one-shot HSE06 on r2SCAN+rVV10 orbitals and geometries run on free-standing (111) slab of polar orthorhombic (Pca21) Hf₀.₅Zr₀.₅O₂ with 2 cation layers, polar c axis, layer-by-layer Hf/Zr ordering, coverage of 4 H₂O on each face with 1 H⁺ relocated from the positive to the negative face, both per 45 Å² (remark: not checked against measurements; some molecules are loosely bound and turn easily; sensitive to the arrangement of H; the k-mesh can miss a band edge) finished: depth of the conduction band minimum below the vacuum level of the positive polar face = 1.22 eV
HSE06 on r2SCAN+rVV10 geometries run on free-standing (101) slab of polar orthorhombic (Pca21) HfO₂ with 8 cation layers, clean slab at +1.5% equibiaxial strain, polar axis along [001] (remark: not checked against measurements; it may have no barrier to the lower form; only metastable; the k-mesh can miss a band edge) finished: electron affinity (negative polarization face) = 3.33 eV, calculated band gap (counting any surface states) = 4.1 eV